Calculated properties

At the HSE06 ΔSCF on r²SCAN+rVV10 geometries level, a C atom (in C3H10NSi; bonded to 3 H and Si; one of 3 alike) of reacted SiMe3(NHSiMe3) (split into C3H9Si (on Si) and C3H10NSi (on Si)) on bare Si(100) in the p(2×2) buckled-dimer reconstruction (coverage 0.85 per nm²) (remark: not checked against measurements; other products may be lower) shows a core-level C 1s binding-energy shift (relative to C bonded to 3 H and Si in gaseous SiMe3(NHSiMe3)) of -0.74 eV. At the r²SCAN ΔSCF on r²SCAN+rVV10 geometries level, a C atom (in C4MoO4; bonded to O and Mo, and to Ir of the surface) of reacted Mo(CO)6 (split into C4MoO4 (on Ir) and 2 × CO (on Ir)) on clean Ir(111) surface (coverage 0.98 per nm²) (remark: not checked against measurements; other products may be lower) shows a core-level C 1s binding-energy shift (relative to C bonded to O and Mo in gaseous hexacarbonylmolybdenum, after adding the adsorbate-free surface's work function) of -2.45 eV, an initial-state part of the C 1s shift (relative to C bonded to O and Mo in gaseous hexacarbonylmolybdenum, after adding the adsorbate-free surface's work function) of 0.31 eV and a final-state (screening) part of the C 1s shift (relative to C bonded to O and Mo in gaseous hexacarbonylmolybdenum, after adding the adsorbate-free surface's work function) of -2.76 eV. According to HSE06 ΔSCF on r²SCAN+rVV10 geometries, a C atom (in a molecule with no bond to the surface; bonded to 3 H and C; C-C 1.52 Å) of intact adsorbed Hf(NEtMe)4 on OH-terminated α-cristobalite SiO$_2$(101) bearing 4.9 single Si–OH groups per square nanometer (coverage 0.61 per nm²) (remark: not checked against measurements; at best metastable, as a reacted form is lower) has a core-level C 1s binding-energy shift (relative to C bonded to 3 H and C in gaseous Hf(NEtMe)4) of 0.31 eV. According to PBEsol ΔSCF on r²SCAN+rVV10 geometries, a C atom (in CH3; bonded to 3 H, and to Al of the surface) of reacted SiMe4 (split into C3H9Si (on Al and N) and CH3 (on Al)) on bare AlN (10$\bar{1}$0) substrate (coverage 1.08 per nm²) (remark: not checked against measurements; other products may be lower) has a core-level C 1s binding-energy shift (relative to C bonded to 3 H and Si in gaseous SiMe4) of -1.86 eV.